DFT results

Formula & Space group & Case & Method & Remark & Result \\
\hline
Hf4MoWPb2 & P4/mmm & - & HSE & doubtful: it includes the strain energy of another functional's geometry & ΔE$_{f}$ -0.1 eV/atom \\
ordered Rb$_{2}$K$_{0.5}$Na$_{0.5}$Bi & #187 & - & r²SCAN & - & calculated lowest direct bandgap 0.271 eV \\
CoAgInBi & #31 & -0.75% uniaxial strain parallel to [100] & r²SCAN & - & maximum distance from In to its first-shell neighbors 2.821 Å; avg. transverse strain ε$_{T}$ 0.323 % \\
In5P3As2 & C2 & - & GGA-PBEsol & - & modulus of rigidity (Hill average) 29.94 GPa; E$_{VRH}$ 77.41 GPa; Poisson's ratio (Hill) 0.293; empirical Vickers hardness estimate 4.521 GPa; polycrystalline longitudinal elastic wave velocity v$_{l}$ 4.464 km s⁻¹ \\
Ca$_{2}$ZnSb$_{2}$ & #12 & under biaxial strain of +2% in the (010) plane & DFT-LDA & - & calculated E$_{g}$ 0.0 eV \\
BaSrAu2S2Br2 & P4mm & - & r²SCAN & - & ΔE$_{f}$ -1.3 eV/atom \\
Ag$_{4}$NpO$_{5}$ & #87 & - & GGA-PBEsol & - & DOS near E$_{F}$ (about ±0.2 eV) 0.233 states/eV per atom; modulus of rigidity (Hill average) 25.25 GPa; E$_{VRH}$ 69.40 GPa; elastic stiffness constant C$_{11}$ 107.0 GPa; elastic stiffness constant C$_{12}$ 58.13 GPa; elastic stiffness constant C$_{13}$ 83.66 GPa \\
Mg$_{2}$CdSn$_{3}$O$_{6}$ & #8 & applied [100]–[010] shear of +6.75% & vdW-DF2 & - & m$_{e}$* 0.36 m_e \\
Mo$_{4}$TiSe$_{8}$Te$_{2}$ & #156 & - & vdW-DF-C09 & doubtful: it includes the strain energy of another functional's geometry & ΔE$_{f}$ -0.5 eV/atom \\
Ta$_{4}$Al$_{2}$CN & #149 & - & GGA-PBEsol & - & ΔE$_{f}$ -0.7 eV/atom \\
AgCuHgSnTe$_{4}$ & #82 & -3% uniaxial strain parallel to [100] & r²SCAN & - & lattice constant c 12.66 Å; crystallographic density D$_{x}$ 6.528 g/cc; mean nearest-neighbour distance 2.658 Å; smallest first-neighbour distance of mercury 2.858 Å; maximum distance from Hg to its first-shell neighbors 2.859 Å; avg. transverse strain ε$_{T}$ 1.209 % \\
Ru$_{3}$Co & #25 & - & DFT-LDA & - & calculated E$_{g}$ 0.0 eV \\